Hf₂ZrNbO₈ in Pmm2, +1.2% axial strain in the [001] direction; GGA-PBEsol; computed band gap: 0.0 eV